With r2SCAN+U, we obtain for InMoO4 (space group Cmmm) (at 600 K) a median speed of heat-carrying phonons along the lowest-κ direction of 2.7 km s⁻¹ and a median lifetime of the phonons responsible for heat conduction along the hardest heat-flow direction of 2.5 ps.